[a tunnelling model on r2SCAN (VASP, relaxed, spin orbit: False)] interstitial In in the amorphous film of an a-Ti0.50Si0.50/Si contact (site 2, 2 Ti and 6 Si neighbors, sample 21): log10 of the contact resistivity in Ω cm² = -8.95
[a tunnelling model on r2SCAN (VASP, relaxed)] a-Ti0.50Si0.50/Si (contact sample 14, dopant: As_Si, plane 3, site 4, NN: 4 Si): log10 of the contact resistivity in Ω cm² = -9.32
[a tunnelling model on r2SCAN (VASP, relaxed)] substitutional phosphorus on silicon site 1 of the film, surrounded by 2 Ge and 2 Si atoms, in sample 11 of an amorphous Ti0.50(Si,Ge)0.50 contact to Si0.5Ge0.5: log10 of the contact resistivity in Ω cm² = -8.95
[a tunnelling model on r2SCAN (VASP, relaxed)] S for Si in the film (site 18, with 7 Ti and 2 Ge as neighbours) at a contact of amorphous Ti0.50(Si,Ge)0.50 on Si0.5Ge0.5, wide sample 4: log10 of the contact resistivity in Ω cm² = -9.04
[a tunnelling model on r2SCAN (VASP, relaxed)] a-Ni0.50Si0.50/Si (contact sample 4, dopant: Se_Si, plane 2, site 2, NN: 4 Si): log10 of the contact resistivity in Ω cm² = -9.33
[a tunnelling model on r2SCAN (VASP, relaxed)] a-Ti0.33Si0.67/Si (contact sample 2, dopant: Ga_Si, plane 2, site 1, NN: 4 Si): log10 of the contact resistivity in Ω cm² = -9.15
[a tunnelling model on r2SCAN (VASP, unrelaxed)] S for Si in the film (site 1, with 2 Ti and 4 Si as neighbours) at a contact of amorphous Ti0.50Si0.50 on Si, wide sample 2: log10 of the contact resistivity in Ω cm² = -9.35
[a tunnelling model on r2SCAN (VASP, unrelaxed)] Sb for Si in plane 4 (site 1, with 1 Ge and 3 Si as neighbours) at a contact of amorphous Ti0.33(Si,Ge)0.67 on Si0.5Ge0.5, sample 4: log10 of the contact resistivity in Ω cm² = -9.52
[a tunnelling model on HSE06+SOC] P dopant occupying Si site 2 in plane 2 of an amorphous Zr0.50Si0.50 contact to Si (1 Zr and 4 Si nearest neighbors, sample 2): log10 of the contact resistivity in Ω cm² = -9.14
[a tunnelling model on r2SCAN (VASP, relaxed)] a-Zr0.50Si0.50/Si (contact sample 3, dopant: Ga_Si, plane 3, site 1, NN: 4 Si): log10 of the contact resistivity in Ω cm² = -9.20
[a tunnelling model on r2SCAN (our DFT code, on VASP's structure)] B dopant occupying Si site 2 in plane 1 of an amorphous Ti0.33Si0.67 contact to Si (1 Ti and 4 Si nearest neighbors, sample 3): log10 of the contact resistivity in Ω cm² = -9.01
[a tunnelling model on r2SCAN (VASP, relaxed)] Ga replacing Si in atomic layer 5 of the interface between amorphous Ti0.50(Si,Ge)0.50 and Si0.5Ge0.5 (site 3, coordinated to 1 Ge and 3 Si, wide sample 3): log10 of the contact resistivity in Ω cm² = -9.26